Calculated properties

## KGa (space group Pnma), (010) surface, 8.9 Å film
MACE-MPA-0 (machine-learned potential) results
surface energy γ: 0.40 J m⁻²

## V-Ru compound VRu$_{3}$ (space group P6$_{3}$/mmc), (0001) slab, 4.2 Å thick layer
r2SCAN results
surface energy γ: 2.35 J m⁻²

## vanadium gallium oxide VGaO$_{2}$ (space group R$\bar{3}$m), (11$\bar{2}$0) slab, 8.3 Å thick layer
PBEsol results
surface energy γ: 0.98 J m⁻²

## palladium thallium fluoride PdTl$_{2}$F$_{6}$ (space group Fm$\bar{3}$m), (110) slab, 9.0 Å thick layer
HSE03 results
remark: doubtful: it includes the strain energy of another functional's geometry
surface energy γ: 0.11 J m⁻²

## Zr4NiP (space group P4/mcc), (101) surface, 8.1 Å film
r2SCAN results
surface energy γ: 1.80 J m⁻²

## zirconium zinc nitride Zr$_{3}$ZnN (space group Cmcm), (110) slab, 9.5 Å thick layer
HSE06 results
remark: doubtful: it includes the strain energy of another functional's geometry
surface energy γ: 2.16 J m⁻²

## Zr-Cu-Ga compound ZrCuGa (space group F$\bar{4}$3m), (110) slab, 10.5 Å thick layer
r2SCAN results
surface energy γ: 2.09 J m⁻²

## Ca-La-Pd-Au compound CaLaPdAu (space group F$\bar{4}$3m), (110) slab, 7.6 Å thick layer
r2SCAN results
surface energy γ: 0.82 J m⁻²

## potassium bismuth telluride KBiTe$_{2}$ (space group R$\bar{3}$m), (10$\bar{1}$0) slab, 7.8 Å thick layer
HSE06 results
remark: doubtful: it includes the strain energy of another functional's geometry
surface energy γ: 0.33 J m⁻²

## NbVB (space group I4/mmm), (001) surface, 13.0 Å film
PBEsol results
surface energy γ: 3.34 J m⁻²

## Mg-Zn-Ga compound MgZnGa (space group C2/m), (010) slab, 8.5 Å thick layer
PBEsol results
surface energy γ: 0.92 J m⁻²

## AuAg3In8 (space group Pm-3m), (111) surface, 3.8 Å film
SevenNet-0 (machine-learned potential) results
surface energy γ: 0.40 J m⁻²

## Sr-Ga compound SrGa$_{5}$ (space group P6/mmm), (11$\bar{2}$0) slab, 6.8 Å thick layer
HSE06 results
remark: doubtful: it includes the strain energy of another functional's geometry
surface energy γ: 0.57 J m⁻²

## Rh-Pt-Pd compound RhPt$_{5}$Pd$_{4}$ (space group P4/mmm), (101) slab, 10.9 Å thick layer
HSE06 results
remark: doubtful: it includes the strain energy of another functional's geometry
surface energy γ: 1.83 J m⁻²

## Ca2Pd6Ge3 (space group P-62m), (10-10) surface, 12.6 Å film
HSE06 results
remark: doubtful: it includes the strain energy of another functional's geometry
surface energy γ: 1.00 J m⁻²

## RbCsH$_{2}$Cl$_{4}$(100) (space group I422), 14.3 Å thick layer
PBEsol results
surface energy γ: 0.10 J m⁻²

## indium sulfide In$_{2}$S$_{3}$ (space group Fddd), (010) slab, 10.7 Å thick layer
r2SCAN results
surface energy γ: 0.34 J m⁻²

## Y-Fe-Co compound Y$_{2}$FeCo$_{3}$ (space group P6$_{3}$/mmc), (10$\bar{1}$0) slab, 4.4 Å thick layer
SevenNet-l3i5 (machine-learned potential) results
surface energy γ: 1.22 J m⁻²

## barium oxide BaO$_{4}$ (space group C2/c), (100) slab, 4.9 Å thick layer
r2SCAN results
surface energy γ: 0.36 J m⁻²

## Mn-Fe-Ni compound MnFe$_{2}$Ni$_{2}$ (space group R$\bar{3}$m), (0001) slab, 8.0 Å thick layer
HSE06 results
remark: doubtful: it includes the strain energy of another functional's geometry
surface energy γ: 2.20 J m⁻²

## Mg2Sc3Cu (space group P4/mmm), (110) surface, 6.9 Å film
PBEsol results
surface energy γ: 1.22 J m⁻²

## Y2AuSi2 (space group P4/mbm), (100) surface, 13.6 Å film
PET-OMAD-S (machine-learned potential) results
surface energy γ: 1.35 J m⁻²

## Cd5ZnO6 (space group C2/m), (010) surface, 4.9 Å film
PBEsol+D3 results
remark: doubtful: it includes the strain energy of another functional's geometry
surface energy γ: 1.79 J m⁻²

## Ti3C2O (space group C2/m), (010) surface, 13.6 Å film
r2SCAN results
surface energy γ: 2.61 J m⁻²

## BaAgCuSb2 (space group P4/nmm), (100) surface, 4.7 Å film
r2SCAN+D3(BJ) results
surface energy γ: 0.78 J m⁻²

## Zr3NbPd2 (space group P4/mmm), (110) surface, 9.5 Å film
HSE06 results
remark: doubtful: it includes the strain energy of another functional's geometry
surface energy γ: 1.70 J m⁻²

## lanthanum iron aluminum oxide La$_{2}$FeAlO$_{6}$ (space group I4/m), (100) slab, 5.4 Å thick layer
PBEsol results
remark: not the ground state
surface energy γ: 0.99 J m⁻²

## Ba2SnGe (space group Amm2), (010) surface, 10.3 Å film
LDA results
surface energy γ: 0.96 J m⁻²

## Co-Ni compound Co$_{3}$Ni$_{8}$ (space group C2/m), (100) slab, 3.8 Å thick layer
EAM (force field) results
surface energy γ: 2.85 J m⁻²

## cadmium mercury zinc selenide Cd$_{2}$HgZn$_{2}$Se$_{5}$ (space group R3m), (11$\bar{2}$0) slab, 6.3 Å thick layer
PBEsol results
surface energy γ: 0.33 J m⁻²

## SnTi$_{4}$C$_{2}$P(11$\bar{2}$0) (space group P$\bar{6}$m2), 6.3 Å thick layer
r2SCAN+D3(BJ)-ATM results
surface energy γ: 2.55 J m⁻²

## Ga2Si2O7 (space group P21/c), (010) surface, 14.1 Å film
BEEF-vdW results
remark: doubtful: it includes the strain energy of another functional's geometry
surface energy γ: 0.97 J m⁻²